Simulation summary

Within DD-r2SCANH+SOC, SrMg2Ti2O7 in No. 44 (4 GPa) is found to have a computed VBM–CBM gap of 4.43 eV.
Within rSCAN, MoSi in No. 129 is found to have a computed VBM–CBM gap of 0.00 eV.